Computed values

tetragonal Fe2PtGa in P4/mmm
functional: DFT (r2SCAN)
resistivity times mean free path along worst axis: 14.7 ×10⁻¹⁶ Ω m²
spin polarisation of current: 22 %